crystal & symmetry & theory & density of states within about 0.2 eV of the Fermi level [states/eV per atom] & mean Fermi velocity [10⁵ m/s] & elastic constant C11 [GPa] & elastic constant C12 [GPa] & elastic constant C13 [GPa] & elastic constant C33 [GPa] \\
\hline
GaPdV2 & #123 & DFT (PBEsol) & 0.928 & 3.331 & 208.8 & 220.0 & 144.7 & 284.2 \\